Mg3Ru3Ga2B (space group P31m), Hg substituting for Ga, 1 in 6 by HSE06 (remark: doubtful: it includes the strain energy of another functional's geometry) => substitutional energy 1.32 eV
InAl5As3Sb3 (space group P3m1), Si substituting for In, 1 in 4 by SevenNet-l3i5 (machine-learned potential) => substitutional energy 0.72 eV
Y6MoO12 (space group R-3), La substituting for Y, 1 in 12 by WC (remark: doubtful: it includes the strain energy of another functional's geometry) => substitutional energy 0.70 eV
Ru2CoNiAl4 (space group P4/mmm, #123), Ir incorporated on the Ru sublattice (site 1 of 2), substituted fraction x = 1/8 by r²SCAN (remark: doubtful: it includes the strain energy of another functional's geometry) => substitutional energy -0.59 eV
TeO2 (tellurium(IV) oxide) (space group C2/c, #15), Sc incorporated on the Te sublattice, substituted fraction x = 1/8 by rVV10 => substitutional energy -4.61 eV
HfSnTe4 (space group Cmc21, #36), Bi incorporated on the Te sublattice (site 4 of 4), substituted fraction x = 1/24 by LDA (remark: doubtful: it includes the strain energy of another functional's geometry) => substitutional energy 0.65 eV
Fe2Al3Si (space group Fd-3m, #227), Sn incorporated on the Fe sublattice, substituted fraction x = 1/8 by PBEsol => substitutional energy 3.60 eV
chalcopyrite ZnSnP2 (space group I-42d), Hf substituting for Sn, 1 in 8 by PBEsol => substitutional energy -0.60 eV
Hf2S (dihafnium sulfide) (space group P63/mmc, #194), Sr incorporated on the Hf sublattice, substituted fraction x = 1/16 by PBEsol => substitutional energy 2.05 eV
CrTi2ZrN4 (space group R3m, #160), C incorporated on the N sublattice (next to 3 Cr and 3 Ti), substituted fraction x = 1/16 by r²SCAN => substitutional energy 1.51 eV
Nb3Ru5B2 (space group P4/mbm, #127), Cl incorporated on the B sublattice, substituted fraction x = 1/8 by r²SCAN => substitutional energy 5.50 eV
Ti2Mn2Ir2GaSi (space group P-4m2), Al substituting for Si, 1 in 4 by PBEsol => substitutional energy 0.38 eV